MACE-MPA-0 (machine-learned potential) gives Fe8GaC4 (I4/m) a cell volume per atom of 9.8 Å^3/atom.
PET-OMat-S (machine-learned potential) gives KAgCl3 (R-3c) (initial space group R3c) a cell volume per atom of 26.5 Å^3/atom.
r²SCAN predicts that TiTaCo (Fmmm) ((010) plane strained biaxially by +3%) has a cell volume per atom of 15.3 Å^3/atom.
MEAM (force field) predicts that Pd5Ni4 (Immm) (+1% uniaxial strain along [100]) has a cell volume per atom of 13.3 Å^3/atom.
SOGGA gives NbCu2Al (Fm-3m) a cell volume per atom of 13.7 Å^3/atom.
SevenNet-0 (machine-learned potential) gives SrMnPb (P4/nmm) (remark: not the ground state) a cell volume per atom of 29.4 Å^3/atom.
r²SCAN gives Li2CuIn (F-43m) a cell volume per atom of 15.4 Å^3/atom.
GGA-PBEsol predicts that Ca2Ag2Bi2Se3S3 (Pm) has a cell volume per atom of 24.9 Å^3/atom.